{"formula": "Ti2Co", "sg": "I4/mcm, #140", "xc": "HSE06", "near-Fermi-level density of states (DOS, window half-width ≈ 0.2 eV) [states/eV per atom]": 0.764}
{"formula": "TaNb8", "sg": "I4/mmm", "xc": "r2SCAN", "near-Fermi-level density of states (DOS, window half-width ≈ 0.2 eV) [states/eV per atom]": 1.414}
{"formula": "TaPtCuZn", "sg": "F-43m, #216", "xc": "r²SCAN+D3(BJ)-ATM+SOC", "near-Fermi-level density of states (DOS, window half-width ≈ 0.2 eV) [states/eV per atom]": 0.294, "average Fermi velocity [10⁵ m/s]": 2.876}
{"formula": "ScZrZn2", "case": "(010)-cut slab, about 14 Å thick ({110} on the underlying cubic axes), with Y for the outermost Sc", "xc": "r2SCAN", "near-Fermi-level density of states (DOS, window half-width ≈ 0.2 eV) [states/eV per atom]": 0.754}
{"formula": "Sc3RhGa3Si2", "sg": "P-62m, #189", "case": "(10-10)-oriented surface, 11.3 Å film", "xc": "r2SCAN", "near-Fermi-level density of states (DOS, window half-width ≈ 0.2 eV) [states/eV per atom]": 0.384}
{"formula": "MoPt2Si2Ge", "case": "(010)-cut slab, about 9 Å thick (on the ordered crystal's own axes), with V for the outermost Si", "xc": "optB88-vdW", "near-Fermi-level density of states (DOS, window half-width ≈ 0.2 eV) [states/eV per atom]": 0.727}
{"formula": "BaAg5Ga2", "sg": "Immm, #71", "case": "(0 1 0)-oriented surface, 7.5 Å film", "xc": "HSE06", "remark": "doubtful", "near-Fermi-level density of states (DOS, window half-width ≈ 0.2 eV) [states/eV per atom]": 0.374}
{"formula": "Ca2Pd3", "sg": "P4/mbm", "case": "(100) surface, 10.5 Å film", "xc": "HSE06", "near-Fermi-level density of states (DOS, window half-width ≈ 0.2 eV) [states/eV per atom]": 0.271}
{"formula": "IrNi4", "case": "(100) film, about 8 Å thick ({310} on the underlying cubic axes), with Pt for the outermost Ni", "xc": "PBEsol", "near-Fermi-level density of states (DOS, window half-width ≈ 0.2 eV) [states/eV per atom]": 1.654, "spin polarisation of the electronic states near the Fermi level [%]": -13.89, "highest spin moment of any atom [Bohr magnetons]": 0.600}
{"formula": "SrNi2Ga2", "case": "(001)-cut slab, about 9 Å thick (on the ordered crystal's own axes), with Au for the outermost Ni", "xc": "PBEsol", "near-Fermi-level density of states (DOS, window half-width ≈ 0.2 eV) [states/eV per atom]": 0.605}
{"formula": "NbIr2Cu", "case": "(100)-cut slab, about 8 Å thick ({110} on the underlying tetragonal axes), with Zn for the outermost Cu", "xc": "r2SCAN", "near-Fermi-level density of states (DOS, window half-width ≈ 0.2 eV) [states/eV per atom]": 0.863}
{"formula": "MoCuAl4", "sg": "P4/mmm", "case": "(101) surface, 6.7 Å film", "xc": "PBEsol", "remark": "doubtful: the cells may differ in a second way, such as a distortion that only some of them made, so their differences needn't come from the stated change", "near-Fermi-level density of states (DOS, window half-width ≈ 0.2 eV) [states/eV per atom]": 0.526}
{"formula": "La6CN2", "sg": "P-1, #2", "case": "(1 1 0)-oriented surface, 12.4 Å film", "xc": "r2SCAN", "remark": "doubtful: the cells may differ in a second way, such as a distortion that only some of them made, so their differences needn't come from the stated change", "near-Fermi-level density of states (DOS, window half-width ≈ 0.2 eV) [states/eV per atom]": 1.056}
{"formula": "Ti2MoGe2", "sg": "P4/mbm, #127", "case": "(1 0 1)-oriented surface, 12.3 Å film", "xc": "LDA", "near-Fermi-level density of states (DOS, window half-width ≈ 0.2 eV) [states/eV per atom]": 0.669}
{"formula": "Ti2Ge", "sg": "I4/mcm", "case": "(101) surface, 11.7 Å film", "xc": "LDA", "near-Fermi-level density of states (DOS, window half-width ≈ 0.2 eV) [states/eV per atom]": 0.817}
{"formula": "Ag3Te", "sg": "P63/mmc", "case": "(10-11) surface, 10.6 Å film", "xc": "r²SCAN+SOC", "near-Fermi-level density of states (DOS, window half-width ≈ 0.2 eV) [states/eV per atom]": 0.163}
{"formula": "U2Ir2In", "sg": "P4/mbm", "case": "(100) surface, 3.8 Å film", "xc": "r2SCAN", "near-Fermi-level density of states (DOS, window half-width ≈ 0.2 eV) [states/eV per atom]": 1.025, "spin polarisation of the electronic states near the Fermi level [%]": 42.13, "highest spin moment of any atom [Bohr magnetons]": 2.349}
{"formula": "CaCo2Sn2", "sg": "I4/mmm, #139", "xc": "r2SCAN", "near-Fermi-level density of states (DOS, window half-width ≈ 0.2 eV) [states/eV per atom]": 0.489}
{"formula": "NbCo2Al3", "sg": "P4/mmm, #123", "case": "(1 1 0)-oriented surface, 8.0 Å film", "xc": "PBEsol", "near-Fermi-level density of states (DOS, window half-width ≈ 0.2 eV) [states/eV per atom]": 0.826}
{"formula": "BaPdSi3", "sg": "I4mm, #107", "case": "(1 0 0)-oriented surface, 6.6 Å film", "xc": "AM05", "near-Fermi-level density of states (DOS, window half-width ≈ 0.2 eV) [states/eV per atom]": 0.561}
{"formula": "SrLaIr2Ga2", "sg": "P-3m1, #164", "xc": "r²SCAN+rVV10+SOC", "near-Fermi-level density of states (DOS, window half-width ≈ 0.2 eV) [states/eV per atom]": 0.626}
{"formula": "La2SbTe3", "sg": "P4/nmm, #129", "case": "(1 0 0)-oriented surface, 6.6 Å film", "xc": "LDA", "near-Fermi-level density of states (DOS, window half-width ≈ 0.2 eV) [states/eV per atom]": 0.615}
{"formula": "Zr3Al2", "sg": "P42/mnm", "case": "(100) surface, 15.2 Å film", "xc": "LDA", "near-Fermi-level density of states (DOS, window half-width ≈ 0.2 eV) [states/eV per atom]": 1.185}
{"formula": "ThCuPO", "sg": "P4/nmm, #129", "xc": "r²SCAN+D4", "near-Fermi-level density of states (DOS, window half-width ≈ 0.2 eV) [states/eV per atom]": 0.037}